Calculated properties

Compound, System, Functional, Remark, Result
amorphous SiO2 surface bearing 4.1 OH groups per nm², "reaction HCOOH → O2CH* + H* (by O-H scission, opening one of the surface's Si-O bonds), lateral cell area: 1.45 nm²", ωB97M-V//r2SCAN+rVV10, r2SCAN+rVV10 missed its lab check on barriers; a lower path may exist; one patch of a glass that a learned potential made; the slab has a lower form, activation barrier (from the adsorbed state) 1.24 eV; transition-state energy (relative to the separated reactants) 0.38 eV
silicon (100)-(2×1) with a single hydrogen on each dimer atom, "etch step (*Si)2(*SiH)SiH + HBr(g) → (*Si)2SiHBr + *SiH2 (HBr breaking the Si-Si dimer bond), lateral cell area of 1.18 nm²", ωB97M-V//r2SCAN+rVV10 with a CCSD(T) cluster correction, r2SCAN+rVV10 missed its lab check on barriers, activation barrier (from the adsorbed state) 1.40 eV; transition-state energy (relative to the separated reactants) 1.24 eV; reverse barrier 2.24 eV; overall barrier (largest rise from any state to a later one) 1.40 eV